{"compound": "imidazole adsorbed on hydroxylated monoclinic ZrO2(-111), with 4.5 bridging OH per nm²", "system": "coverage 0.75 per nm², intact", "method": "r²SCAN+rVV10", "closest bonding distance of adsorbate N to surface Zr [Å]": 2.40, "largest-magnitude change in C-N bond length on adsorption (signed) [Å]": -0.011}
{"compound": "NH3 adsorbed on bare ZrN(100)", "system": "coverage 0.73 per nm², intact", "method": "vdW-DF2", "remark": "the program warned about an electronic state", "closest bonding distance of adsorbate N to surface Zr [Å]": 2.50}